Computed values

Crystal  Method  Remark  log10 of an upper bound on the high-pressure rate constant in s⁻¹ at 200 °C  log10 of an upper bound on the high-pressure rate constant in s⁻¹ at 300 °C  log10 of an upper bound on the high-pressure rate constant in s⁻¹ at 400 °C
gas-phase reaction GaEt3(NHMe2) → GaEt3 + HNMe2  a collision-limit estimate on CCSD(T)//PBE0-D3(BJ)  not checked against measurements  8.7  10.5  11.6
gas-phase reaction ReCp(CO)2(NH3) → ReCp(CO)2 + NH3  a collision-limit estimate on CCSD(T)//PBE0-D3(BJ)  not checked against measurements  0.1  3.2  5.3